Simulation summary

crystal  symmetry  system  method  remark  E<sub>surf</sub> [J/m^2]
orthorhombic Ti-Mo-Ga compound Ti<sub>3</sub>MoGa<sub>2</sub>  Cmmm, no. 65  (100) slab, 8.5 Å thick layer  TM  doubtful: it includes the strain energy of another functional's geometry  2.52
rhombohedral Ba-Sr-Cu compound BaSr<sub>2</sub>Cu  R-3m, no. 166  (11-20) slab, 8.7 Å thick layer  PBEsol  -  0.50
orthorhombic gold indium antimonide (Au<sub>3</sub>In<sub>4</sub>Sb<sub>2</sub>)  Immm, no. 71  (100) slab, 9.3 Å thick layer  HSE06  doubtful: it includes the strain energy of another functional's geometry  0.46
Fe3Ga2  R-3m  (11-20) surface, 4.0 Å film  PBEsol  -  1.91
tetragonal Mg-Ti-Ir compound MgTi<sub>2</sub>Ir<sub>2</sub>  P4/mbm, no. 127  (100) slab, 11.1 Å thick layer  PBEsol  -  2.31
cubic uranium dinitride (UN<sub>2</sub>)  Fm-3m, no. 225  (111) slab, 18.1 Å thick layer  PBEsol  -  1.21
monoclinic AcHO<sub>2</sub>  P2<sub>1</sub>, no. 4  (100) slab, 12.7 Å thick layer  HISS  doubtful: it includes the strain energy of another functional's geometry  0.52
monoclinic Ta-Ni compound TaNi<sub>5</sub>  C2/m, no. 12  (100) slab, 7.6 Å thick layer  HSE12s  doubtful: it includes the strain energy of another functional's geometry  2.29
ZrV2B2  I4/mmm  (100) surface, 10.2 Å film  PET-OMat-S (machine-learned potential)  -  2.87
CaZn2Bi2  P-3m1  (10-11) surface, 10.4 Å film  PBEsol+D3(BJ)  doubtful: it includes the strain energy of another functional's geometry  0.65
monoclinic calcium scandium gold telluride (CaScAuTe<sub>3</sub>)  P2<sub>1</sub>/m, no. 11  (010) slab, 10.3 Å thick layer  r2SCAN  doubtful: it includes the strain energy of another functional's geometry  0.58
tetragonal LiMgBN<sub>2</sub>  I-4m2, no. 119  (100) slab, 11.3 Å thick layer  HSEsol  doubtful: it includes the strain energy of another functional's geometry  0.76